DFT results

1. MgCdZn$_3$Se$_5$ in R3m: DFT-PBEsol (remark: doubtful) direction-averaged optical dielectric constant 6.924, long-wavelength refractive index n$_∞$ averaged over polarisation directions 2.631
2. ScMo$_5$ in C2/m: DFT-PBEsol Θ$_D$ (elastic) 429.5 K
3. aluminum nitride in P4$_2$/mnm, at 6 GPa: DFT-r2SCAN lattice parameter along the a axis 5.223 Å, length of lattice vector c 3.079 Å, volumetric mass density 3.241 g/cm³, ⟨d$_{NN}$⟩ 1.845 Å, minimum distance from Al to its nearest neighbors 1.845 Å, d$_{max}$ from Al to its first coordination shell 1.893 Å [lab value: AlN (point group 6mm, P63mc) at ambient pressure: density 3.26 g/cm³]
4. KAgZn$_3$O$_4$ in Cm, under biaxial strain of +2.4% in the (010) plane: DFT-PBEsol (remark: without LO-TO splitting) maximum zone-center phonon frequency (no LO-TO splitting) 557 cm^-1